{"compound": "Ag2Ti", "space_group": "#191", "system": "(10-11) surface, thickness t = 8.9 Å", "method": "rev-vdW-DF2", "remark": "doubtful: it includes the strain energy of another functional's geometry", "surface formation energy [J/m²]": 1.44}
{"compound": "Zn5RhY6", "space_group": "#65", "system": "(010) surface, thickness t = 14.8 Å", "method": "PBEsol", "surface formation energy [J/m²]": 1.21}
{"compound": "GaIn4As5", "space_group": "#82", "system": "(100) surface, thickness t = 14.2 Å", "method": "WC", "remark": "doubtful: it includes the strain energy of another functional's geometry", "surface formation energy [J/m²]": 0.80}
{"compound": "CoScP", "space_group": "#62", "system": "(010) surface, thickness t = 9.3 Å", "method": "LDA", "remark": "doubtful: it includes the strain energy of another functional's geometry", "surface formation energy [J/m²]": 2.47}
{"compound": "Zn2MgSrGe2", "space_group": "#164", "system": "(11-20) surface, thickness t = 6.4 Å", "method": "r²SCAN", "surface formation energy [J/m²]": 0.83}
{"compound": "NiLaAs2", "space_group": "#129", "system": "(100) surface, thickness t = 9.9 Å", "method": "HSE06", "remark": "doubtful: it includes the strain energy of another functional's geometry", "surface formation energy [J/m²]": 0.94}
{"compound": "Pd2Cu3Ga8", "space_group": "Cmmm", "system": "(010) surface, 18.4 Å film", "method": "HSE06", "remark": "doubtful: it includes the strain energy of another functional's geometry", "surface formation energy [J/m²]": 1.09}
{"compound": "PrTlTe2", "space_group": "R-3m", "system": "(11-20) surface, 4.5 Å film", "method": "r2SCAN+SOC", "remark": "doubtful: it includes the strain energy of another functional's geometry", "surface formation energy [J/m²]": 0.35}
{"compound": "Ga2Pd5Ba", "space_group": "#71", "system": "(010) surface, thickness t = 10.6 Å", "method": "r²SCAN", "surface formation energy [J/m²]": 1.24}
{"compound": "HgCd4S3Te2", "space_group": "#8", "system": "(010) surface, thickness t = 6.5 Å", "method": "r²SCAN", "surface formation energy [J/m²]": 0.34}
{"compound": "Pd6BBi2", "space_group": "#225", "system": "(111) surface, thickness t = 19.3 Å", "method": "vdW-DF", "remark": "doubtful: it includes the strain energy of another functional's geometry", "surface formation energy [J/m²]": 0.67}
{"compound": "W4VSi3", "space_group": "#140", "system": "(101) surface, thickness t = 10.7 Å", "method": "MS-PBEl", "remark": "doubtful: it includes the strain energy of another functional's geometry", "surface formation energy [J/m²]": 2.55}